Calculated properties

DFT (r2SCAN) predicts that Y32AlN32 (space group P-43m) (spin-unpolarized) has a density of 5.80 g/cm³, a cohesive energy of 6.31 eV/atom and a states at Fermi level of 0.107 per eV per atom.